Computed values

According to DFT (r2SCAN), Ag$_{3}$O$_{8}$Pd$_{3}$ [R-3m, rhombohedral] has a relative contribution of oxygen p orbitals to the density of states at the Fermi energy of 76 %.